At the LDA+SOC level, tetragonal GaInTe$_5$ (space group I$\bar{4}$, No. 82) (remark: doubtful) shows an average electron effective mass of 0.18 m_e.

According to LDA+U, monoclinic FeAs$_4$ (space group C2/c, No. 15) has an average electron effective mass of 0.47 m_e.

According to PW91, monoclinic GaAl$_3$In$_4$P$_6$As$_2$ (space group Pm, No. 6) has an average electron effective mass of 0.07 m_e.

According to PBEsol+D3(BJ), 4H-CdI$_2$ has an average electron effective mass of 0.45 m_e.

According to DFT-PBEsol, Zr2TiSi3O12 (space group P2) has an average electron effective mass of 1.92 m_e.

At the DFT-PBE level, Al5P4As (space group R3m) shows an average electron effective mass of 0.33 m_e.

At the DFT-PBE level, a nanosheet of HgSbS$_3$ shows an average electron effective mass of 0.39 m_e.

At the DFT-PBEsol level, triclinic Zn$_4$Ge$_2$SnSiN$_8$ (space group P1, No. 1) shows an average electron effective mass of 0.18 m_e.

At the PBE+D3(BJ) level, monoclinic Sn$_4$Se$_3$S$_5$ (space group Cm, No. 8) shows an average electron effective mass of 0.44 m_e.

According to DFT-PBE, BiSbNb2Cl16 (space group C2) has an average electron effective mass of 2.25 m_e.

At the r²SCAN+D3(BJ) level, a nanosheet of β-GaS (space group P6$_3$/mmc, No. 194) (thickness of 2 layers) shows an average electron effective mass of 0.51 m_e.

According to DFT-PBE, high-temperature tetragonal NbPO$_5$ has an average electron effective mass of 1.71 m_e.

At the DFT-PBE level, LaYAl2O6 (space group R32) shows an average electron effective mass of 1.33 m_e.

According to WC, rhombohedral GaBiIn$_2$O$_6$ (space group R3, No. 146) has an average electron effective mass of 0.54 m_e.

According to DFT (LDA), tetragonal Ba$_2$TeS (space group P4/mmm, No. 123) has an average electron effective mass of 0.34 m_e.

According to DFT-PBEsol, monoclinic Li$_2$CO$_3$ (space group C2/m, No. 12) has an average electron effective mass of 1.66 m_e.